| compound | case | functional | remark | shortest bond length W-N [Å] | longest bond length W-N [Å] | bond length W-Ru (to the surface) [Å] | height above the adsorbate-free surface's top heavy atom [Å] |
|---|---|---|---|---|---|---|---|
| clean (0001) surface of ruthenium | W atom (in C10H24N3W; bonded to 3 N, and to Ru of the surface) of reacted W(NtBu)2(NMe2)2 (split into C10H24N3W (on Ru) and C2H6N (on Ru)), coverage 0.63 per nm² | r²SCAN+rVV10 | other products may be lower | 1.87 | 1.96 | 2.53 | 2.2 |